First-principles data

Q: What does r²SCAN+rVV10 give for zinc indium sulfide (ZnIn2S4) (#7) (gap: HSE06, wavelength: 589, thickness: 500)?
A: The calculated Kane energy of the transition across the least direct gap is 2.56 eV.

Q: What does r²SCAN+rVV10 give for cubic Ag2MoO4 (gap: HSE06, wavelength: 589, thickness: 500)?
A: The calculated Kane energy of the transition across the least direct gap is 0.00 eV.

Q: What does DFT-r2SCAN give for thorium titanium oxide (ThTiO4) (#141) (gap: HSE06, wavelength: 589, thickness: 500)?
A: The calculated Kane energy of the transition across the least direct gap is 0.00 eV.

Q: What does DFT-r2SCAN give for cesium thallium molybdenum oxide (Cs3TlMo2O8) (#164) (gap: HSE06, wavelength: 589, thickness: 500)?
A: The calculated Kane energy of the transition across the least direct gap is 1.38 eV.